| Crystal | Symmetry | Case | Theory | Net spin moment of the cell [μB] | Largest spin moment on one atom [μB] |
|---|---|---|---|---|---|
| SnB2TiO6 | No. 148 | vanadium replacing Ti, sublattice concentration 1/4 | r²SCAN | 1 | 0.983 |
| Na2ScCrSe4 | No. 10 | Co_Cr, sublattice concentration 1/4 | HSEsol | 9 | 3.190 |